Simulation summary

Q: What does r²SCAN give for CaSr₃Zn₂ (P4mm, tetragonal) (lattice parameters set to BaSr₃Zn₂ values)?
A: The resistivity times mean free path, ρλ (along c) is 23.08 10⁻¹⁶ Ω m².

Q: What does r²SCAN give for BaNa₂Y (P4/mmm, tetragonal)?
A: The resistivity times mean free path, ρλ (along c) is 31.14 10⁻¹⁶ Ω m².

Task: estimate the GGA-PBEsol result for TaCo₂P₂ (P3̄m1, trigonal) (lattice parameters set to ZrCo₂P₂ values).
Answer: resistivity times mean free path, ρλ (along c) 11.37 10⁻¹⁶ Ω m²

Q: What does r²SCAN give for Ru₃CuAl₂ (P4/mmm, tetragonal)?
A: The resistivity times mean free path, ρλ (along c) is 8.820 10⁻¹⁶ Ω m².

Task: estimate the GGA-PBEsol result for L10 AuPd.
Answer: resistivity times mean free path, ρλ (along c) 8.518 10⁻¹⁶ Ω m²

Task: estimate the GGA-PBEsol result for BaSrPd2P2 (P-3m1) (remark: doubtful: two programs disagree under PBEsol).
Answer: resistivity times mean free path, ρλ (along c) 79.44 10⁻¹⁶ Ω m²

Task: estimate the r²SCAN result for GeTi2SiSb2 (P-4m2).
Answer: resistivity times mean free path, ρλ (along c) 44.94 10⁻¹⁶ Ω m²

Task: estimate the r²SCAN result for SrAlSi (I4₁md, tetragonal) (remark: doubtful).
Answer: resistivity times mean free path, ρλ (along c) 23.28 10⁻¹⁶ Ω m²